DFT results

r2SCAN predicts that a (100) slab of CaNiIn4 intermetallic (Cmcm) (no spin) has a surface energy of 0.86 J/m².

r2SCAN predicts that Sc2O2S(0001) surface (P-3m1) has a surface energy of 1.01 J/m².

r²SCAN+rVV10 gives the (201) surface of Hf3Si2 (P4/mbm) a surface energy of 2.36 J/m².

r²SCAN+rVV10 gives Cd2SiS4(301) surface (I-42m) a surface energy of 0.50 J/m².